Computed values

Crystal, Symmetry, Case, Theory, Remark, Result
ordered Sc₀.₂₅In₀.₂₅Al₀.₅N, "P2/m, no. 10", -, MACE-MPA-0 (machine-learned potential), -, bulk modulus 212 GPa
Ta₂NbCN₂, "Cm, no. 8", -, SevenNet-l3i5 (machine-learned potential), -, bulk modulus 340 GPa
CdMgPtSb, "F4̄3m, no. 216", -, PET-OMAD-S (machine-learned potential), -, volume 19.5 Å³/atom
In2Ga2As3Sb, P3m1, +0.5% biaxial strain in the (0001) plane, r2SCAN meta-GGA, -, volume 27.4 Å³/atom
CaInSCl, "R3m, no. 160", -, r2SCAN+rVV10, -, hole mass (harmonic mean over directions) 0.801 m_e
Li₂WOF₅, "Cm, no. 8", -, r2SCAN meta-GGA, without LO-TO splitting, top optical phonon 976 cm-1
La₄Rh₄AgAu, "C2/m, no. 12", -, GGA-PBEsol, -, volume 22.5 Å³/atom
BeZnI₄, "I222, no. 23", -, r2SCAN+D3(BJ), -, volume 36.6 Å³/atom
Mg₄MnSe₂Te₃, "Imm2, no. 44", on the lattice of Cd4MnSe2Te3, HSE06 hybrid DFT, -, largest spin moment on one atom 4.697 μB
wurtzite zinc oxide, -, -1% biaxial strain in the (10-10) plane, PBEsol+U, -, "energy relative to the unstrained cell 1.742 meV/atom; mean in-plane stress, positive in tension -2.210 GPa"
ordered ZnS₀.₂₅Se₀.₂₅Te₀.₅, "I4̄2m, no. 121", -, HSE06 hybrid DFT, -, calculated smallest direct gap 1.950 eV; hole mass (harmonic mean over directions) 0.280 m_e
Sc₂GeTe, "P6₃/mmc, no. 194", -, PET-OMat-S (machine-learned potential), without LO-TO splitting, top optical phonon 259 cm-1